{"formula": "BaBiSbO6", "sg": "P312", "xc": "mTASK", "remark": "doubtful", "mh* (harmonic average over directions) [m_0]": 2.923}
{"formula": "KRb3Li4Te4", "sg": "I4mm", "xc": "HISS", "remark": "doubtful", "mh* (harmonic average over directions) [m_0]": 0.801}
{"formula": "Bi2SO6", "sg": "Cmce", "xc": "DFT-PBEsol", "mh* (harmonic average over directions) [m_0]": 1.202, "median photon energy of the optical transitions [eV]": 5.781}
{"formula": "HfZr2Se6", "sg": "P-31c", "case": "+1% biaxial strain in the (0001) plane", "xc": "GLLB-SC", "mh* (harmonic average over directions) [m_0]": 0.585}
{"formula": "RbLi2BrCl2", "sg": "Immm", "case": "-1.6% [010] uniaxial strain", "xc": "r2SCAN+rVV10", "remark": "doubtful", "mh* (harmonic average over directions) [m_0]": 1.150}
{"formula": "AgBGeS4", "sg": "I-4", "xc": "DFT-PBEsol", "mh* (harmonic average over directions) [m_0]": 1.922, "Voigt–Reuss–Hill shear modulus [GPa]": 23.24, "Hill Young's modulus EH [GPa]": 61.47, "elastic stiffness c11 [GPa]": 85.48, "elastic stiffness c12 [GPa]": 32.06}
{"formula": "Li14P2N6O3", "sg": "P-3", "case": "biaxially strained by +2.4% in the (0001) plane", "xc": "DFT (r2SCAN)", "remark": "doubtful", "mh* (harmonic average over directions) [m_0]": 2.656}
{"formula": "AgCdAlTe3", "sg": "Cm", "case": "biaxially strained by +0.8% in the (001) plane", "xc": "DFT (LDA)", "remark": "doubtful", "mh* (harmonic average over directions) [m_0]": 0.652}
{"formula": "YCuS2", "sg": "R-3m", "xc": "revTPSS", "mh* (harmonic average over directions) [m_0]": 0.633}
{"formula": "Be2Zn3Se2Te3", "sg": "R3m", "xc": "MGGAC", "mh* (harmonic average over directions) [m_0]": 0.377}
{"formula": "Ga4AlP3As2", "sg": "Imm2", "xc": "DFT-PBEsol", "mh* (harmonic average over directions) [m_0]": 0.298, "Voigt–Reuss–Hill shear modulus [GPa]": 47.59, "Hill Young's modulus EH [GPa]": 118.8, "Poisson's ratio (Hill)": 0.249, "Vickers hardness (empirical model) [GPa]": 7.186}
{"formula": "CdZnSnO4", "sg": "P2/m", "xc": "DFT-PBEsol", "mh* (harmonic average over directions) [m_0]": 1.690, "median photon energy of the optical transitions [eV]": 7.173}